Computed values

Crystal, Symmetry, Case, Theory, Remark, Substitution energy [eV]
CuBS2, I-42d, "In replacing B (In(B)), 1 in 8", HSE06, doubtful: it includes the strain energy of another functional's geometry, 0.47
Zr3S2Se4, -, "Bi replacing Se (Bi(Se)) (site 1 of 2) in a sheet, 1 in 12", PBEsol, -, 2.52
La2Pd4GaAl3, C222, "Zr replacing La (Zr(La)), 1 in 6", PBEsol, -, 1.18
CaMgY2Au4, R-3m, "Zr replacing Ca (Zr(Ca)), 1 in 4", N12, -, 0.35
Ag4CdGe2S7, Cc, "Sn replacing S (Sn(S)) (site 7 of 7), 1 in 14", r²SCAN, -, 2.03
Ba2CuO3, Immm, "Pd replacing Cu (Pd(Cu)), 1 in 5", PET-OMAD-S (machine-learned potential), -, -0.04
β-HgS, -, "Ti replacing Hg (Ti(Hg)), 1 in 27", MACE-MPA-0 (machine-learned potential), -, -2.47
pyrite-type MgO2, -, "Ba replacing Mg (Ba(Mg)), 1 in 16", r²SCAN+rVV10, doubtful: it includes the strain energy of another functional's geometry, 1.91
RhPtGe2, Pmn2_1, "Co replacing Rh (Co(Rh)), 1 in 8", PBEsol, -, 0.82
La2ScInO6, P21/c, "Sn substituting for In, 1 in 4", r²SCAN, -, 2.04
Ca2Pt3PdSi4, C222, "Ge replacing Si (Ge(Si)) (site 2 of 3), 1 in 12", r²SCAN+SOC, doubtful: it includes the strain energy of another functional's geometry, 0.48
pyrite-type GeN2, -, "Br replacing Ge (Br(Ge)), 1 in 8", PBEsol, -, 7.40